At the OFR2 level, a neutral aluminum vacancy in tetragonal Al2BaSi2 [I4/mmm] (25-atom cell, from the pure elements) (remark: doubtful: it includes the strain energy of another functional's geometry) shows a formation enthalpy of 1.22 eV.
According to r²SCAN, a neutral nickel vacancy (next to 4 Fe, 2 Ni, 2 Pd and 4 Pt) in monoclinic Fe3Ni4PdPt4 [Pm] (24-atom cell) has a N(E) within ~0.4 eV of EF of 0.618 states/eV per atom, a spin polarization near the Fermi level of -52.08 %, a net spin magnetic moment per cell of 30.05 μ_B and a largest atomic spin magnetic moment of 3.477 μ_B.